First-principles data

rhombohedral KSmS2 [R-3m, No. 166], (11-20) surface plane, 6.2-Å-thick slab | HSE06 | net magnetization: 1.25 μB/atom